First-principles data

Sc4TiIr5(110) surface (P4/mmm, tetragonal) (4.4 Å film) was studied in HSEsol, where its work function equals 4.05 eV. CrPt(101) surface (P4/mmm, tetragonal) (6.5 Å film) was studied in MACE-MPA-0 (machine-learned potential) (remark: not the ground state), where its surface energy equals 1.67 J/m2. Within mBEEF, neutral antisite Pt on the Pd sublattice (PtPd) in PtPdIn (C2/m, monoclinic) (36-atom cell, from the pure elements) (remark: doubtful: it includes the strain energy of another functional's geometry) is found to have a formation energy of 0.23 eV. Experimentally, CaF2 (Fm-3m) has a refractive index of 1.433 (fluorite, at 589 nm). Within DFT-LDA, CaF2 (Fm-3m, cubic) is found to have an onset of strong absorption (10 per μm) of 8.457 eV, a reflectance at 589 nm of 4.857 %, a refractive index at 589 nm of 1.565, an extinction coefficient at 589 nm of 0.000, a refractive index at 193 nm of 1.717 and an extinction coefficient at 193 nm of 0.000.